Simulation summary

## Br6In2Se [I4/m, No. 87]
GGA-PBEsol results
effective mass of electrons: 0.46 m_e

## lutetium aluminum niobium oxide LuAlNb2O8 [Cm, No. 8]
GGA-PBEsol results
effective mass of electrons: 1.22 m_e

## KLaPbF6 [P3]
GGA-PBEsol results
effective mass of electrons: 1.77 m_e

## Br2ClLa [Cmcm, No. 63]
r²SCAN results
effective mass of electrons: 2.94 m_e

## rubidium potassium iodide RbK2I3 [P-3m1, No. 164]
mBEEF results
effective mass of electrons: 0.38 m_e

## Be3HgS2Se2 [Pmm2, No. 25]
GGA-PBEsol results
effective mass of electrons: 0.25 m_e

## AgBC4P4 [P-43m, No. 215]
MS0 results
effective mass of electrons: 1.98 m_e

## potassium sodium hafnium telluride K2Na2HfTe4 [C222, No. 21]
HSE results
remark: doubtful
effective mass of electrons: 0.88 m_e

## AlSiS3 [P-31m]
r²SCAN results
effective mass of electrons: 0.44 m_e

## Pb2SeSnTe3Zn [Pm, No. 6]
TASK results
effective mass of electrons: 0.25 m_e

## sodium azide (NaN3) [I4/mcm, No. 140]
HSE results
effective mass of electrons: 0.90 m_e

## PbSe2Te2Zn3 [Pm, No. 6]
r²SCAN results
remark: doubtful
effective mass of electrons: 0.36 m_e

## francium yttrium selenide FrYSe2 [R-3m, No. 166]
r2SCAN+D3(BJ)-ATM results
effective mass of electrons: 0.46 m_e

## beryllium indium aluminum telluride BeInAlTe4 [I-4, No. 82]
r²SCAN results
effective mass of electrons: 0.29 m_e

## S2TeY2 [P-3m1, No. 164]
DFT-LDA results
effective mass of electrons: 0.59 m_e

## beryllium zinc sulfide BeZn3S4 [P-43m, No. 215]
r²SCAN results
effective mass of electrons: 0.25 m_e

## barium indium bismuth oxide Ba2InBiO6 [R-3, No. 148]
TM results
effective mass of electrons: 0.48 m_e

## HgPb6Se3Te4 [R3m, No. 160]
HISS results
effective mass of electrons: 0.62 m_e

## CaCdCl2O2Pb [Cm, No. 8]
MS-B86bl results
effective mass of electrons: 0.67 m_e

## MgCd2ZnS4 [R3m]
AM05+U results
effective mass of electrons: 0.18 m_e

## Ba5P2Sb2 [Cc, No. 9]
MS-PBEl results
remark: doubtful
effective mass of electrons: 1.24 m_e

## O6Si2Zr [C2/m, No. 12]
OFR2 results
remark: doubtful
effective mass of electrons: 2.00 m_e

## Cu2S2SeZr [Cm, No. 8]
r²SCAN results
effective mass of electrons: 0.85 m_e

## cesium strontium antimonide CsSrSb [P4/nmm, No. 129]
r²SCAN results
effective mass of electrons: 0.24 m_e